[ωB97X-D3(BJ)] gaseous As(iPr)3, name: triisopropylarsine: minimum center–ligand bond length r(As–C) = 1.977 angstrom, maximum centre-to-ligand As–C distance = 1.987 angstrom, smallest angle between two As–C bonds at the same As atom = 100 deg, maximum C-As-C angle = 102 deg
[HSE06 ΔSCF on r2SCAN+rVV10 geometries] hydroxylated m-HfO2(-111) with 2.3 terminal OH, 2.3 bridging OH and 2.3 H2O per nm², surface O atom (bonded to 2 H and Hf; donating an H bond to O; 0.2 Å below the adsorbate-free surface's top heavy atom) beside intact adsorbed RuO4, coverage 0.76 per nm² (remark: its lab check passed, but had no case like this; a bond of the surface opens): O 1s BE (vs. E_vac of the adsorbate-free surface, one-point calibration to experiment) = 538.35 eV, O 1s core-level shift with respect to the substrate line = 3.63 eV
[r2SCAN meta-GGA] scandium-doped tetragonal HfO2 (space group P42/nmc) with Sc on 6.25% of its cation sites and compensating vacancies on 1.56% of its O sites, clamped to the polar phase's (111) plane at -1% biaxial strain, in its own lowest orientation, one quasi-random Hf30Sc2O63 cell (remark: the same calculation in r2SCAN+rVV10 missed its lab check; the tetragonal cell is distorted, and is tetragonal only on average): energy difference from the polar Pca2_1 film, E − E_film(Pca2_1) = 42.2 meV per formula unit
[PBEsol on HSE06 geometries] zinc-blende InP in F-43m, Si on In's site next to a vacancy of In, charge -1, spin 1/2, about C1 symmetry, nucleus: P with 4 In at 2.56 to 2.60 Å, 4.05 Å from the atom with the most spin (remark: the isotropic part lacks core polarization; in a test radical the isotropic part was over 25% off the all-electron value): ³¹P isotropic hyperfine interaction a_iso = 32.4 MHz, axial hyperfine parameter b of phosphorus-31 (with A∥ = a + 2b) = 16.7 MHz
[r2SCAN on HSE06 geometries] aluminum nitride, Si–Zr defect pair (Si_Al–Zr_Al), charge +1, spin 1/2, about C1 symmetry, nucleus: N with 3 Al at 1.86 to 1.88 Å and 1 Zr at 2.20 Å, 2.2 Å from the atom with the most spin: ¹⁴N NQCC = 0.45 MHz, spin density integrated over the atom's Voronoi cell = 0.048 electrons
[LAK on r2SCAN geometries] amorphous In-Zn oxide (In:Zn = 2:1), In atom (bonded to 4 O; 2.57 Å from the defect) at interstitial H (charge +1; as a hydroxyl; nearest metals In at 2.6 Å, In at 2.6 Å, In at 2.6 Å, In at 2.7 Å and Zn at 2.8 Å) (remark: such values missed their lab check, which had only other elements; a learned potential made the glass; includes a lasting rearrangement of the glass; the sign means little, as η is near 1): ¹¹⁵In C_Q = -393 MHz
[r2SCAN-D4//ωB97X-D3(BJ)] gas-phase abstraction Rh(EtCp)(CO)2 + H → Rh(cyclo[C(CHCH3)CHCHCHCH])(CO)2 + H2 (remark: the same calculation in ωB97M-V missed its lab check on transition metals' reaction enthalpies): reaction enthalpy ΔH_r (298 K) = -87.0 kJ mol⁻¹
[DFT (PBEsol)] SiO2(101) (α-cristobalite, 4.9 single silanols/nm²), band of the Hf-O stretch of OH bonded to Hf (the highest in wavenumber of 3 such; one mode per cell) at the reacting site before the step Hf-O-H* + AlMe3 → Hf-O-AlMe2* + CH4 (earlier: HfCl4 binds at O-H and loses Cl as HCl, then H2O replaces the grafted group's Cl with OH, releasing HCl (three times)), 1.6 nm² cell (remark: such values missed their lab check in r2SCAN+rVV10; less sure, as it couples to atoms that were held): harmonic frequency = 700 1/cm
[HSE06 on r2SCAN geometries] amorphous gallium-zinc oxide (1:1 Ga:Zn), Ga atom (bonded to 5 O at 1.87 to 2.32 Å), defect-free, quenched sample 5 (remark: such values missed their lab check; a learned potential made the glass): ⁷¹Ga quadrupolar coupling constant C_Q = 13.1 MHz
[r2SCAN meta-GGA] Si dangling bond backed by two C and one O near the interface of SiO2 on the (001) face of 3C-SiC, 0.8 Å into the 3C-SiC from interface 2 (remark: one site in one model; one charge is only metastable; the same calculation in HSE06 failed its lab check): transition level above valence band of 3C-SiC (0/-1) = 2.57 eV
[HSE06 hybrid DFT] zinc-blende CdTe in F-43m, vacancy of Cd next to interstitial H, in its lowest form at each charge (remark: not checked against measurements): relaxation volume at charge +1, Fermi level at the top of the valence band = 12.5 Å^3, ΔV_rel (q = +1, E_F = E_C) = 26.2 Å^3, minimum dE_f/dε over defect orientations for biaxial tensile strain in the (001) plane, q = +1, E_F at the VBM = -50 meV/%, upper bound over defect orientations of the formation energy change per unit tensile biaxial strain in the (001) plane, charge +1, Fermi level at VBM = 35 meV/%, rate of change of the formation energy with uniaxial-stress tensile strain along [110], q = +1, Fermi energy at the valence band edge, lowest value over orientations = -28 meV/%, maximum strain derivative of the defect formation energy over orientations, uniaxial tension along [110], charge state +1, Fermi level at the VBM = 28 meV/%
[r2SCAN+rVV10 on rescaled r2SCAN geometries] Pt in Fm-3m, interstitial He, most stable site, He taken from He gas (remark: not checked against measurements; run without spin, though r2SCAN would give the crystal moments): dissolution energy neglecting zero-point vibrations = 5.08 eV, E_sol incl. r2SCAN ZPE = 5.18 eV
[r2SCAN+rVV10//rev-vdW-DF2] N2H4 adsorbed on the (10-15) face of ruthenium already covered with 1.8 cyclopentadienyl ligands per square nanometer, 1.69 nm² cell (remark: the same calculation in rev-vdW-DF2 missed its lab check on clean surfaces; the clean surface's cell may differ in width): change in adsorption energy relative to the clean surface (positive = weaker binding) = 0.32 eV
[harmonic transition-state theory on optB88-vdW//rev-vdW-DF2] dissociation of adsorbed CH3NCH2 into adsorbed CH3N and CH2 on the (101) surface of θ-CuAl2, Al/Cu-terminated (remark: the same calculation in rev-vdW-DF2 missed its lab check on barriers): 200 °C forward rate constant, log10(k/s⁻¹) = -1.7, 300 °C forward rate constant, log10(k/s⁻¹) = 1.0, 400 °C forward rate constant, log10(k/s⁻¹) = 2.9, log10(k_rev/s⁻¹) at 300 °C, per site at unit coverages = -2.5, log10 of the reactive sticking coefficient at 300 °C = -3.1
[HSE06 on r2SCAN geometries] In-Ga-Zn oxide (amorphous, 2:3:1 metal atomic ratio), In atom (with a share of the trapped electrons; neighbours O at 2.05, 2.16, 2.27 and 2.29 Å; nearest metal Ga at 2.57 Å; 3.15 Å from the defect) at interstitial H (charge -1; as a hydroxyl; nearest metals Ga at 2.3 Å, Zn at 2.5 Å, Zn at 2.8 Å, Ga at 2.9 Å and In at 2.9 Å) (remark: such values missed their lab check, which had only other elements; a learned potential made the glass; it may ionize in a larger cell; metals trap two of the electrons, and in HSE06 such forms are almost never as stable as charge +1): ¹¹⁵In C_Q = -425 MHz, quadrupolar asymmetry parameter η_Q = 0.35
[B3LYP-D4/C-PCM with no outer waters] [TiO(C2H5NO2)2(H2O)3]²⁺(aq), distorted octahedral, singlet, ligand bound by 2 carboxyl O, protonated at amine N ×2; ligand, in any protonation state: glycinate: O–H bond length of the H with the most positive partial charge = 0.971 angstrom, zero-point energy = 644.4 kJ mol⁻¹, titanium coordination number (CN) = 6
[LAK on r2SCAN geometries] In-Ga-Zn oxide (amorphous, 1:3:2 metal atomic ratio), Zn atom (bonded to 4 O; 3.36 Å from the defect) at interstitial H (charge -1; as H on metal; nearest metals Zn at 1.8 Å, In at 2.0 Å, Zn at 2.6 Å, Ga at 2.8 Å and Ga at 2.9 Å) (remark: such values missed their lab check; a learned potential made the glass; usually not the lowest form at this charge): ⁶⁷Zn NMR quadrupolar coupling parameter C_Q = 52.0 MHz
[HSE06 hybrid DFT] Si4O5N2 on Si(001), Si dangling bond (backed by three Si, a model of the Pb1 centre) with added CH3 near the interface, 1.1 Å into the Si from interface 2 (remark: one site in one model; its depth differs with its charge): net spin moment, q = 0 = 0.00 μ_B
[r2SCAN meta-GGA] additional gallium atom in the amorphous Ta2O5 matrix, charge +3, Fermi level at mid-gap, mean over cells' lowest sites (remark: not checked against measurements; a learned potential made the glass): formation energy in the Ga-rich limit (bulk Ga reference) = -2.43 eV, solution energy relative to an isolated Ga atom = -5.27 eV
[r2SCAN molecular dynamics] cubic gallium antimonide in No. 216, primary knock-on gallium atom, bonded to 4 Sb, 144-atom cell at 0 K, kicked along [1 1 0.17], 28° from pointing at a bonded neighbour, on a line that passes 0.5 Å from the Ga atom 4.3 Å ahead, one trajectory after a recoil of 11.9 eV: PKA displacement at t = 6.95 fs = 0.40 angstrom, PKA displacement at t = 8.97 fs = 0.51 angstrom, PKA displacement at t = 13.2 fs = 0.73 angstrom, PKA displacement at t = 17.86 fs = 0.94 angstrom, PKA displacement at t = 26.37 fs = 1.24 angstrom, PKA displacement at t = 38.72 fs = 1.58 angstrom
[rev-vdW-DF2] reaction chd* → cyclo[CH2CHCHCHCHCH]* + H* on Rh(111) precovered with 2.5 Me-amd per nm², 1.57 nm² cell, Me-amd: N,N'-dimethylacetamidinate, chd: 1,3-cyclohexadiene (remark: this method missed its lab check on clean surfaces' barriers; the clean surface's cell may differ in width; the clean surface's value is doubtful): TS energy shift, covered minus clean surface, gas-referenced = 0.72 eV
[r2SCAN+rVV10] monoclinic ZrO2(-111) hydroxylated to 4.5 bridged OH groups/nm², C atom (bonded to 2 H and 2 C) of intact adsorbed EtCOOH, coverage 0.75 per nm² (remark: at best metastable, as a reacted form is lower; a bond of the surface opens): shortest C–H bond = 1.09 angstrom, distance from C to its farthest bonded H neighbor = 1.10 angstrom, C-C bond length (min) = 1.50 angstrom, C-C bond length (max) = 1.52 angstrom, height above the topmost non-hydrogen atom of the adsorbate-free surface = 2.6 angstrom
[r2SCAN-D4//ωB97X-D3(BJ)] complex between the products Rh(CH2CHCH2)2(CH3CH2O) and CH3CHCH2 of the gas-phase Rh(CH2CHCH2)3 + CH3CH2OH protolysis, singlet (remark: not checked against measurements): ΔH_298 with respect to the isolated reactants = -19.8 kJ mol⁻¹
[r2SCAN meta-GGA] Ar at the Σ19 (116)[1-10] symmetric tilt grain boundary in bcc Mo, substituting for Mo 0.9 Å from the boundary plane, one solute atom per 0.61 nm² (remark: this method missed its lab check): segregation energy ΔE_seg from a bulk Mo substitutional site (negative if bound) = -2.85 eV
[HSE06 hybrid DFT] argutite (germania), Rh-for-Ge substitution, net spin 1 μB at charge 0 and 0 μB at charge -1: mass-weighted displacement ΔQ between charge states 0 and -1 = 0.80 amu^½ Å, maximum ionic displacement between the 0 and -1 charge states = 0.06 angstrom
[HSE06 on r2SCAN geometries] amorphous In2O3 (a-In2O3), O atom (bonded to 4 In at 2.11 to 2.26 Å) (the higher in coupling of 2 such), defect-free, quenched sample 6 (remark: such values missed their lab check; a learned potential made the glass): ¹⁷O quadrupolar coupling constant C_Q = -0.97 MHz
[HSE06 hybrid DFT] near-interface Si vacancy in Si2N2O/Si(001), 2.3 Å into the Si from interface 1, at a site bonded to 4 Si (remark: one site in one model): net spin moment, q = 0 = 0.00 μ_B, d_min(Si–Si) across the vacancy, q = 0 = 2.41 angstrom
[r2SCAN meta-GGA] AlN:B,Gd (12.5 and 12.5 cat%, respectively), layered hexagonal structure with the layers fixed flat, stress-free, one quasi-random Al36B6Gd6N48 cell (remark: not checked against measurements): cell parameter a = 3.382 angstrom, unit-cell edge c = 4.332 angstrom
[PW6B95-D3(BJ)//ωB97X-D3(BJ)] the product complex of the gas-phase protolysis Ni(CH2CHCH2)Cp + HBr → NiCpBr + CH3CHCH2, singlet (remark: not checked against measurements): ΔH_298 with respect to the isolated reactants = -111.6 kJ mol⁻¹
[harmonic transition-state theory on rev-vdW-DF2] conversion of surface-bound CH3OH to surface-bound CH3O and one H adatom on Ir(211) with acac preadsorbed at an areal density of 1.6 nm⁻², 1.82 nm² cell, acac: acetylacetonate (remark: this method missed its lab check on clean surfaces' barriers; the layer has a lower arrangement that the search missed; the barrier may be too high, as the path starts above the reactants' lowest state; the search may have missed a lower arrangement of the layer; any barrier to entering the layer is left out): log10 of the probability of reaction per impinging gas molecule at 300 °C, provided the layer does not block it = -0.9
[r2SCAN+rVV10] a free-standing (0001) film of 7 cation layers cut from α (corundum, R-3c) Al2O3, indexed on a 4.8 × 4.8 × 13.0 Å cell, 2×2 cell, bare, doped with 2 N for O and 1 O vacancy per 78 Å² cell, dopants in the outermost cation layer (remark: this method missed its lab check): E_seg relative to the film center (negative favors segregation) = -0.592 eV per N
[ωB97X-D3(BJ)] the transition state of the gas-phase protolysis RuCp2 + CH3C(O)OH → Ru(CH3C(O)O)Cp + CpH, singlet path: forming H–C bond length = 1.15 angstrom, BO_Mayer(H–C) of the forming bond = 0.79